Calculated properties

With LAK on r2SCAN geometries, we obtain for an H atom (of a hydroxyl; nearest O at 0.983 and 1.89 Å; its O has Zn at 1.95 Å (which has 4 O), Zn at 2.00 Å (4 O)) at interstitial H (charge +1; as a hydroxyl; nearest metals Zn at 2.4 Å, Zn at 2.6 Å, Zn at 3.1 Å, Ga at 3.1 Å and Zn at 3.1 Å) in amorphous Ga-Zn-O with Ga:Zn = 1:5 (remark: such values missed their lab check, which had only other elements; a learned potential made the glass) a quadrupole coupling C_Q of ²H of 0.240 MHz and a field-gradient asymmetry η of 0.09.